Au4Ag2Ba (space group I4/mmm), Au-197 Moessbauer spectrometry
functional: r²SCAN
quadrupole splitting (Au): -1.87 mm/s
field gradient Vzz (Au): -16.3 ×10²¹ V/m²
field gradient's asymmetry (Au): 0.72

SnAu2RhBa8 (space group P2/m), Au-197 Moessbauer spectrometry
functional: r²SCAN
quadrupole splitting (Au): 0.67 mm/s
field gradient Vzz (Au): 5.62 ×10²¹ V/m²
field gradient's asymmetry (Au): 0.90

IrLaAsO (space group P4/nmm), Ir-193 Moessbauer spectrometry
functional: r²SCAN
quadrupole splitting (Ir): 0.45 mm/s
field gradient Vzz (Ir): 2.90 ×10²¹ V/m²
field gradient's asymmetry (Ir): 0.00

AuRb3At2 (space group Immm), Au-197 Moessbauer spectrometry
functional: r2SCAN+rVV10
quadrupole splitting (Au): 0.18 mm/s
field gradient Vzz (Au): 1.74 ×10²¹ V/m²
field gradient's asymmetry (Au): 0.16

Zn16AuHf2 (space group R3m), Au-197 Moessbauer spectrometry
functional: r²SCAN
quadrupole splitting (Au): -0.74 mm/s
field gradient Vzz (Au): -6.97 ×10²¹ V/m²
field gradient's asymmetry (Au): 0.00

Mg2PdAu2 (space group C2/m), 197Au Mössbauer spectrum
functional: r²SCAN
quadrupole splitting (Au): -0.56 mm/s
field gradient Vzz (Au): -5.32 ×10²¹ V/m²
field gradient's asymmetry (Au): 0.05

Sr4IrAu (space group P4/mmm), 193Ir Mössbauer spectrum
functional: r²SCAN
quadrupole splitting (Ir): -0.15 mm/s
field gradient Vzz (Ir): -0.98 ×10²¹ V/m²
field gradient's asymmetry (Ir): 0.00

IrFeSrP2 (space group I-4m2), Ir-193 Moessbauer spectrometry
functional: r²SCAN
quadrupole splitting (Ir): 2.47 mm/s
field gradient Vzz (Ir): 16.0 ×10²¹ V/m²
field gradient's asymmetry (Ir): 0.05

La4PtAgAu2 (space group R-3m), 197Au Mössbauer spectrum
functional: r²SCAN
quadrupole splitting (Au): 0.38 mm/s
field gradient Vzz (Au): 3.55 ×10²¹ V/m²
field gradient's asymmetry (Au): 0.00

ZrPd9Au2 (space group P4/mmm), 197Au Mössbauer spectrum
functional: r²SCAN
quadrupole splitting (Au): 0.16 mm/s
field gradient Vzz (Au): 1.49 ×10²¹ V/m²
field gradient's asymmetry (Au): 0.00

SnAuCoSe3 (space group Cmcm), Au-197 Moessbauer spectrometry
functional: r²SCAN
quadrupole splitting (Au): -3.45 mm/s
field gradient Vzz (Au): -32.5 ×10²¹ V/m²
field gradient's asymmetry (Au): 0.07

AuAg5Mg4 (space group C2/m), Au-197 Moessbauer spectrometry
functional: r²SCAN
quadrupole splitting (Au): -1.01 mm/s
field gradient Vzz (Au): -9.48 ×10²¹ V/m²
field gradient's asymmetry (Au): 0.19

ScAuBaSe2S (space group Cmcm), Au-197 Moessbauer spectrometry
functional: r²SCAN
quadrupole splitting (Au): -0.45 mm/s
field gradient Vzz (Au): -4.14 ×10²¹ V/m²
field gradient's asymmetry (Au): 0.41

GaCuIrNi (space group Pmmm), Ir-193 Moessbauer spectrometry
functional: r²SCAN
quadrupole splitting (Ir): -2.78 mm/s
field gradient Vzz (Ir): -17.4 ×10²¹ V/m²
field gradient's asymmetry (Ir): 0.46

AuCu2Zr3 (space group P4mm), Au-197 Moessbauer spectrometry
functional: r²SCAN
quadrupole splitting (Au): -0.85 mm/s
field gradient Vzz (Au): -8.05 ×10²¹ V/m²
field gradient's asymmetry (Au): 0.00

Ir2Y7Se2 (space group Imm2), Ir-193 Moessbauer spectrometry
functional: r²SCAN
quadrupole splitting (Ir): 4.78 mm/s
field gradient Vzz (Ir): 27.2 ×10²¹ V/m²
field gradient's asymmetry (Ir): 0.95

IrTi3Sr4O12 (space group P4/m), Ir-193 Moessbauer spectrometry
functional: r²SCAN
quadrupole splitting (Ir): -4.68 mm/s
field gradient Vzz (Ir): -30.4 ×10²¹ V/m²
field gradient's asymmetry (Ir): 0.00

Sn2AuAgTe4 (space group P2/m), Au-197 Moessbauer spectrometry
functional: r2SCAN+rVV10
quadrupole splitting (Au): 0.21 mm/s
field gradient Vzz (Au): 1.97 ×10²¹ V/m²
field gradient's asymmetry (Au): 0.35

Au2Pd2Fe (space group I4/mmm), Au-197 Moessbauer spectrometry
functional: r²SCAN
quadrupole splitting (Au): 0.10 mm/s
field gradient Vzz (Au): 0.95 ×10²¹ V/m²
field gradient's asymmetry (Au): 0.00

RhIrO4 (space group Cmmm), 193Ir Mössbauer spectrum
functional: r²SCAN
quadrupole splitting (Ir): -3.42 mm/s
field gradient Vzz (Ir): -20.3 ×10²¹ V/m²
field gradient's asymmetry (Ir): 0.75

AuSm3O6 (space group P-1), Au-197 Moessbauer spectrometry
functional: r²SCAN
quadrupole splitting (Au): 1.55 mm/s
field gradient Vzz (Au): 14.1 ×10²¹ V/m²
field gradient's asymmetry (Au): 0.47

AuYSrTe3 (space group Pnma), Au-197 Moessbauer spectrometry
functional: r2SCAN+rVV10
quadrupole splitting (Au): -0.78 mm/s
field gradient Vzz (Au): -7.24 ×10²¹ V/m²
field gradient's asymmetry (Au): 0.25

AuV3N (space group Cmmm), Au-197 Moessbauer spectrometry
functional: r²SCAN
quadrupole splitting (Au): 0.85 mm/s
field gradient Vzz (Au): 7.13 ×10²¹ V/m²
field gradient's asymmetry (Au): 0.90

Hf2Pt9Au (space group P4/mmm), 197Au Mössbauer spectrum
functional: r²SCAN
quadrupole splitting (Au): 0.42 mm/s

AuZr4C2As (space group P-6m2), Au-197 Moessbauer spectrometry
functional: r²SCAN
quadrupole splitting (Au): -2.44 mm/s
field gradient Vzz (Au): -23.0 ×10²¹ V/m²
field gradient's asymmetry (Au): 0.00

IrCo3Nb2 (space group P6_3/mmc), Ir-193 Moessbauer spectrometry
functional: r²SCAN
quadrupole splitting (Ir): -0.79 mm/s
field gradient Vzz (Ir): -5.09 ×10²¹ V/m²
field gradient's asymmetry (Ir): 0.22

Zn7Ir2Ba3 (space group I4/mmm), Ir-193 Moessbauer spectrometry
functional: r²SCAN
quadrupole splitting (Ir): 2.25 mm/s
field gradient Vzz (Ir): 14.6 ×10²¹ V/m²
field gradient's asymmetry (Ir): 0.00

Zn2Ir2Co2TiHf (space group P-4m2), Ir-193 Moessbauer spectrometry
functional: r²SCAN
quadrupole splitting (Ir): -0.20 mm/s
field gradient Vzz (Ir): -1.23 ×10²¹ V/m²
field gradient's asymmetry (Ir): 0.47

IrZn (space group P-6m2), 193Ir Mössbauer spectrum
functional: r²SCAN
quadrupole splitting (Ir): 0.34 mm/s
field gradient Vzz (Ir): 2.20 ×10²¹ V/m²
field gradient's asymmetry (Ir): 0.00

AuTiZr2 (space group Ama2), Au-197 Moessbauer spectrometry
functional: r²SCAN
quadrupole splitting (Au): 0.12 mm/s
field gradient Vzz (Au): 1.03 ×10²¹ V/m²
field gradient's asymmetry (Au): 0.94

Pt6IrRh5 (space group Immm), Ir-193 Moessbauer spectrometry
functional: r²SCAN
quadrupole splitting (Ir): 0.05 mm/s

Li10AuN3 (space group P-6m2), 197Au Mössbauer spectrum
functional: r²SCAN
quadrupole splitting (Au): 0.23 mm/s
field gradient Vzz (Au): 2.16 ×10²¹ V/m²
field gradient's asymmetry (Au): 0.00